First-principles data

1. tetragonal CuGaCl4 (space group No. 82): r2SCAN meta-GGA frequency of the lowest Γ-point optical mode (negative values denote imaginary frequencies) 57.57 cm^-1, orientationally averaged electronic relative permittivity εr,∞ 3.134, long-wavelength refractive index n∞ averaged over polarisation directions 1.770, ne − no 0.067
2. trigonal K3ClBr2 (space group No. 164), pressurized to 1 GPa: r²SCAN+D4 mean atomic volume 32.3 Å^3/atom
3. HfTiSi4C6 (space group Cm): r2SCAN meta-GGA mean atomic volume 11.6 Å^3/atom
4. cubic Hf3TaN (space group No. 221): r2SCAN meta-GGA mean atomic volume 17.5 Å^3/atom